Calculated properties

Within MN12-SX, the zirconium nitride Zr3N (P6_322) (on the lattice of Zr3O) is found to have a theoretical band gap Eg of 0.00 eV.

Within LDA, the ruthenium selenide RuSe4 (C2/m) (+1.5% biaxial strain in the (001) plane) is found to have a theoretical band gap Eg of 0.00 eV.